Computed values

## CaSeO4 (calcium selenate) (No. 64), (100) face, O termination above CaSeO2
r2SCAN results
offset of occupied surface levels above the VB edge: 0.19 eV
directionally averaged tensile surface stress: 0.8 N/m

## Na2Li2B2O5 (100) (No. 63), Na2Li2B2O5 termination above Na2Li2B2O5, from the bulk band edges
r2SCAN results
ionization potential (IP): 5.83 eV

## K2NaMoF6 (100) (No. 225), half a plane of K2F2 termination above NaMoF4, from the bulk band edges
r2SCAN+U results
electron affinity (EA): 0.02 eV

## CuAlTeO6 (110) (No. 102), 3 O termination above Cu2Al2Te2O6
r2SCAN results
surface energy per unit area: 1.15 J m-2

## Ag4HgGe2S7 (No. 9), Li_Hg center
r2SCAN with HSE06 band edges results
transition level ε(0/-1) measured from the VBM: 0.09 eV
transition level ε(0/-1) measured down from the CBM: 1.53 eV

## Ni5O6 (110) (No. 12), O termination above Ni
r2SCAN results
work function φ: 5.41 eV

## Lu6IrO12 (R-3)
r2SCAN results
cohesive energy per atom with spin-orbit coupling (SOC): 6.68 eV per atom

## MgBe2S3 (No. 9), Ni_Mg center, in the growth that favours it most
r2SCAN with HSE06 band edges results
defect formation energy at mid-gap: 0.18 eV